DFT results

MoOCl4 adsorbed on Ru(0001)-(2×2)-O with 0.25 ML O in hcp hollows, coverage 0.99 per nm², reacted: split into MoOCl3 (on O and Ru) and Cl (on Ru), 1 Mo-Cl bond opened / rev-vdW-DF2 (remark: not checked against measurements; other products may be lower) / reactive chemisorption energy, gas-phase reference (negative = exothermic): -3.76 eV
the gas-phase dissociation Cu(OEt) → Cu + OEt / ωB97M-V//ωB97X-D3(BJ) (remark: not checked against measurements; a structure keeps a stray imaginary mode) / dissociation energy at 0 K: 2.48 eV
AlN(10-10), with one NH2 on each top Al and one H on each top N, etch step *NH + HBr(g) → Br (held as an anion, near the surface but with no covalent bond to it) + *NH-H (HBr splitting its H-Br bond), in-plane supercell area: 0.93 nm2 / HSE06-D3(BJ)//r2SCAN+rVV10 (remark: not checked against measurements; other bonds change too) / product energy with respect to the separated reactants: -1.78 eV
a-InZnO (In:Zn = 1:3), Zn atom (neighbours O at 2.00, 2.01, 2.01 and 2.08 Å; H at 2.13 Å; nearest metal Zn at 2.91 Å; 2.13 Å from the defect) at interstitial H (charge 0; as H on metal; nearest metals Zn at 1.7 Å, Zn at 2.1 Å, Zn at 2.5 Å, Zn at 2.8 Å and Zn at 3.1 Å) / HSE06 on r2SCAN geometries (remark: a learned potential made the glass; the structure isn't a minimum in HSE06; the isotropic part lacks core polarization; this form is never the stable one in HSE06) / isotropic ⁶⁷Zn hyperfine coupling constant: -18.8 MHz / smallest-magnitude ⁶⁷Zn A-tensor principal component: -13.9 MHz / ⁶⁷Zn HFC tensor principal value of intermediate magnitude: -20.3 MHz / ⁶⁷Zn hyperfine coupling A_zz (largest-magnitude principal value): -22.1 MHz
WF6 on clean hexagonal La2O3(0001), 0.83 intact molecules per nm² / r2SCAN+rVV10 (remark: a bond of the surface opens) / min. d(F–La), adsorbate F to surface La: 2.50 Å / min. d(W–O), adsorbate W to surface O: 1.77 Å / largest adsorption-induced change in W-F bond length: 0.286 Å
β-Si3N4(0001) with 6.0 NH2 and 6.0 NH per nm², band of the rock of NH2 bonded to Mo (one mode per cell) at the reacting site after the step N-MoCl4* + NH3 → N-MoCl3(NH2)* + HCl (earlier: MoCl5 binds at N-H and loses Cl as HCl; one surface proton had also moved), 1.5 nm² cell / DFT-PBEsol (remark: not checked against measurements; the product may have lower forms) / IR intensity per cell from the dynamic dipole normal to the surface: 0.1 km/mol
bare Cu(111) slab, reaction Hf(NEtMe)4 → C12H31HfN4* + H* (by C-H scission; Hf(NEtMe)4 = tetrakis(ethylmethylamido)hafnium) at a full inhibitor layer of ethanol (bound by EtOH → C2H5O* + ½ H2; 4.7 per nm²), less one molecule per cell,, 1.48 nm² supercell, gas pressure 10 Pa / transition-state theory on rev-vdW-DF2//r2SCAN+rVV10 (remark: not checked against measurements; a product has no bond to the surface, and might desorb; assumes that the H is carried off; with estimated vibrations) / common logarithm of the net per-site reaction rate in s⁻¹ at 150 °C, competition from other reactions ignored: -9.3 / common logarithm of the net per-site reaction rate in s⁻¹ at 250 °C, competition from other reactions ignored: -8.4 / common logarithm of the net per-site reaction rate in s⁻¹ at 350 °C, competition from other reactions ignored: -7.7
Ge dangling-bond defect (three Si nearest neighbors) near the interface of SiO2 with (001)-oriented relaxed Si0.75Ge0.25, 0.5 Å into the Si0.75Ge0.25 from interface 2, total charge +1, reaction: Ge-H + H on an anion → bare Ge + H2 / HISS (remark: one path at one site in one model; the same calculation in HSE06 missed its lab check) / reactant-state energy relative to the separated neutral dangling bond, H2 gas molecule and hole at the top of the Si0.75Ge0.25 valence band: -0.31 eV / energy of the transition structure minus the summed energies of a lone neutral dangling bond, a gas-phase H2 molecule and a hole at the Si0.75Ge0.25 VB maximum: 0.18 eV / final-state energy E_FS measured from the separated neutral dangling bond, gas-phase H2 and hole at the top of the Si0.75Ge0.25 valence band: 0.04 eV
4H-SiC (P63mc, #186), Ti-vacancy pair (TiSi–VC), 4H polytype, charge -1, spin 1/2, on the hexagonal site of C and the quasi-cubic site of Si, about Cs symmetry, nucleus: Si with 3 C at 1.90 to 1.91 Å and 1 Ti at 2.63 Å, 2.63 Å from the atom with the most spin / DD-PBE0 on HSE06 geometries (remark: the isotropic part lacks core polarization) / isotropic ²⁹Si hyperfine parameter A_iso: 31.1 MHz / b(²⁹Si) (A∥ = a + 2b): 1.53 MHz
Si–O bond cleavage by H3PO4 in the low-k organosilicate cluster model Si(CH3)2F-OSiH3 in aqueous solution, 3 additional explicit water molecules, 1 M etchant, associative mechanism / LC-ωPBE-D3(BJ)/SMD//B3LYP-D4 (remark: this method missed its lab check; the change with temperature is unreliable) / log10 k (Eyring, per bond, k in s⁻¹, 80 °C, 1 M etchant): -1.6 / log10 k (Eyring, per bond, k in s⁻¹, 160 °C, 1 M etchant): -1.0
loss of neutral SiH3 from SnH(SiH3)⁻ to form SnH⁻ in the gas phase / ωB97M-V//ωB97X-D3(BJ) (remark: not checked against measurements) / 0 K dissociation energy: 2.66 eV
reaction CH2C* → CH2* + C* on Ni/Si-terminated NiSi(010) (axes b < a < c) / harmonic transition-state theory on optB88-vdW//rev-vdW-DF2 (remark: the same calculation in rev-vdW-DF2 missed its lab check on barriers) / lg(k_fwd/s⁻¹) at 200 °C: -6.0 / lg(k_fwd/s⁻¹) at 300 °C: -2.6 / lg(k_fwd/s⁻¹) at 400 °C: -0.3 / base-10 logarithm of the per-site reverse rate constant in s⁻¹ at 300 °C and unit coverages: -0.6
bixbyite In2O3 (Ia-3, #206), N-N pair (NO–NO), charge +1, spin 1/2, about C2 symmetry, nucleus: O with 4 In at 2.12 to 2.27 Å, 3.28 Å from the atom with the most spin, mean of 2 alike / DFT-HSE06 / p contribution to the site's PAW-sphere spin magnetisation: 0.013 electrons
Nb2B3 (Cmcm, #63), structure optimized with r2SCAN, axes chosen so that b > a > c / DFT-r2SCAN / ⟨v_F⟩: 7.06 ×10⁵ m/s
interstitial F in a non-crystalline In-Ga-Zn mixed oxide (In:Ga:Zn = 2:1:1 by moles of metal), at a site where it rests at charge -1 as a fluoride ion, with F bonded to Ga at 2.03 Å, In at 2.31 Å, Zn at 2.32 Å, Fermi level at the conduction band minimum, against ½F2 / DD-PBE0 (remark: a learned potential made the glass; not checked against measurements; one site in one model) / formation energy in charge state -1: -3.10 eV
amorphous In-Ga-Zn-O (In:Ga:Zn = 1:4:1), O atom (of a hydroxyl; neighbours Ga at 2.01 Å (which has 5 O), Ga at 2.12 Å (6 O), In at 2.26 Å (5 O); H at 0.989 Å; 0.99 Å from the defect) at interstitial H (charge +1; as a hydroxyl; nearest metals Ga at 2.4 Å, Ga at 2.5 Å, Ga at 2.6 Å, Ga at 2.6 Å and In at 2.7 Å) / DFT-r2SCAN (remark: such values missed their lab check; a learned potential made the glass) / ¹⁷O quadrupole coupling constant (C_Q): -4.07 MHz / electric field gradient asymmetry parameter: 0.83
hydroxylated α-Al2O3(0001), with 15.3 bridging OH per nm², band of the O-H stretch of hydrogen-bonded OH bonded to two Al and Hf (one mode per cell) at the reacting site after the step O-H* + Hf(OMe)4 → O-Hf(OMe)3* + MeOH, 1.4 nm² cell / rev-vdW-DF2 (remark: not checked against measurements; the product may have lower forms) / IR intensity per cell from the dynamic dipole normal to the surface: 0.9 km/mol
initially bare anatase TiO2(101), after replacing 0.9 O per nm² by S, reaction O(surface) + 1/2 S2(g) → S(surface) + 1/2 O2(g), in-plane supercell area: 1.16 nm2 / rev-vdW-DF2//r2SCAN+rVV10 (remark: not checked against measurements) / integral reaction energy at this coverage, averaged from zero coverage: 1.89 eV
polar o-phase (Pca21) Hf0.5Zr0.5O2(001) with IrAl(110) top and bottom contacts shorted together, 8 cation planes thick, ordered alloy, CsCl-type IrAl strained to fit the film, abrupt single-domain model, polarization counted from cubic fluorite, polarized from bottom to top, with one O moved from the film's outermost layer into the electrode at the bottom interface, one per 79 Å², neutral cell / PBEsol with a finer k-mesh on r2SCAN+rVV10 geometries (remark: not checked against measurements; an unfinished lab check has two electrodes in the wrong order) / energy to transfer that O atom into the electrode: 2.66 eV
InGaZnO4 in a low-density amorphous state at 4.75 g/cm³, In atom (bonded to 4 O; to 5 O without the defect; 2.59 Å from the defect) at an O vacancy holding two H (charge +2; as one H on metal and a hydroxyl; the missing O was bonded to 2 In, 1 Ga and 1 Zn; nearest metals Zn at 2.0 Å, Ga at 2.1 Å, In at 2.6 Å, In at 2.7 Å and Ga at 3.3 Å) / DFT-r2SCAN (remark: not checked against measurements; a learned potential made the glass; without the cell's charged background, about 0.2 eV higher per unit of positive charge; with the core hole its sign may differ) / initial-state In 1s binding energy relative to the average for indium in the defect-free film: 0.83 eV / change in the atom's initial-state In 1s binding energy on introducing the defect: 0.84 eV
amorphous In-Ga-Zn oxide (In:Ga:Zn = 1:3:2), Zn atom (bonded to 4 O; 2.52 Å from the defect) at interstitial H (charge +1; as a hydroxyl; nearest metals Zn at 2.4 Å, Zn at 2.5 Å, Ga at 2.6 Å, Zn at 2.7 Å and In at 2.7 Å) / DFT-r2SCAN (remark: not checked against measurements; a learned potential made the glass; without the cell's charged background, about 0.2 eV higher per unit of positive charge; with the core hole its sign may differ) / initial-state Zn 1s binding energy relative to the average for zinc in the defect-free film: 0.05 eV / change in the atom's initial-state Zn 1s binding energy on introducing the defect: 0.32 eV
α-cristobalite SiO2(101) with a single-silanol density of 4.9 × 10^14 cm⁻², etch step (*NH)(*O)2SiF + H(g) → (*O)2SiHF + *NH• (H• breaking the Si-N back bond, from the Si side; NH in place of one of the site's O neighbours), in-plane supercell area: 1.63 nm2 / r2SCAN+rVV10 (remark: the product is barely a minimum) / equilibrium length of the newly formed Si-H bond in the optimized product structure: 1.47 Å
SiH(NMe2)3 adsorbed on bare monoclinic HfO2(-111), 0.76 intact molecules per nm² / HSE06-D3//r2SCAN+rVV10 (remark: not checked against measurements) / E_slab+ads − E_slab − E_ads,free: -2.24 eV
wurtzite GaN (P63mc, #186), F-H pair (F(i)–H(i)), in the q = 0 charge state / DFT-r2SCAN (remark: such values missed their lab check, which had only other elements) / Ga 2p initial-state CLS (binding-energy scale, perfect-crystal reference) of one atom at a distance of 1.8 Å from the defect centre: 0.60 eV / mean initial-state Ga 2p binding energy shift of 2 atoms at 2.3 Å from the defect centre, relative to the pristine crystal: 0.08 eV / mean initial-state Ga 2p binding energy shift of 2 atoms at 2.9 Å from the defect centre, relative to the pristine crystal: -0.12 eV / Ga 2p initial-state CLS (binding-energy scale, perfect-crystal reference) of one atom at a distance of 3.1 Å from the defect centre: -0.02 eV / Ga 2p initial-state CLS (binding-energy scale, perfect-crystal reference) of one atom at a distance of 3.4 Å from the defect centre: -0.02 eV / Ga 2p initial-state CLS (binding-energy scale, perfect-crystal reference) of one atom at a distance of 4.5 Å from the defect centre: 0.24 eV